Computed values

Task: estimate the SevenNet-l3i5 (machine-learned potential) result for monoclinic Sc₂HfSiO₇ in No. 8.
Answer: lowest zone-centre optic mode frequency (negative when imaginary) 96.41 cm⁻¹

Q: What does EAM (force field) give for tetragonal Fe₂Pt₃Ni₃ in No. 99?
A: The lowest zone-centre optic mode frequency (negative when imaginary) is 93.24 cm⁻¹.

Q: What does GGA-PBE give for monoclinic SnSiGe₂O₈ in No. 10?
A: The lowest zone-centre optic mode frequency (negative when imaginary) is 140.6 cm⁻¹.

Q: What does PET-OMat-S (machine-learned potential) give for 2H-silicon (ε = +1% along [1-100], all other strain components zero)?
A: The lowest zone-centre optic mode frequency (negative when imaginary) is 119.2 cm⁻¹.

Task: estimate the PBE+D3(BJ) result for CdI2-type hafnium disulfide (-1% isotropic strain within the (0001) plane).
Answer: lowest zone-centre optic mode frequency (negative when imaginary) 158.1 cm⁻¹

Q: What does DFT-LDA give for PbAs2S2Te2 in R-3m?
A: The lowest zone-centre optic mode frequency (negative when imaginary) is 38.76 cm⁻¹.

Task: estimate the PET-OMat-S (machine-learned potential) result for hexagonal AlMoN₂ in No. 194.
Answer: lowest zone-centre optic mode frequency (negative when imaginary) 10.23 cm⁻¹

Task: estimate the SevenNet-l3i5 (machine-learned potential) result for B20 ruthenium monosilicide.
Answer: lowest zone-centre optic mode frequency (negative when imaginary) 123.1 cm⁻¹